| Formula | System | Functional | Q_Bader(Al), mean [e] | Q_Bader(Ca), mean [e] | Q_Bader(Ti), mean [e] | Q_Bader(N), mean [e] |
|---|---|---|---|---|---|---|
| (Ca, Ti) co-doped layered hexagonal AlN with 16.7% Ca and 16.7% Ti on the cation sites, layers held flat | in-plane cell vectors of the wurtzite phase's (0001) plane scaled by +2% biaxial strain, one special quasi-random Al32Ca8Ti8N48 cell | r2SCAN+rVV10 | 2.51 | 1.38 | 2.03 | -2.24 |